First-principles data

With MS2, we obtain for orthorhombic Bi₄O₄TeSe (Cmmm, orthorhombic) (remark: doubtful: it includes the strain energy of another functional's geometry) an E_f of -1.03 eV per atom.
With RPBE, we obtain for cubic TiMoCoNi (F4̄3m, cubic) an E_f of -0.03 eV per atom.
With DFT (PBEsol), we obtain for orthorhombic InGaNSb (Pmm2, orthorhombic) an E_f of 0.06 eV per atom.
With DFT (PBE), we obtain for tetragonal InNaO (P4/mmm, tetragonal) (remark: doubtful: it includes the strain energy of another functional's geometry) an E_f of -0.93 eV per atom.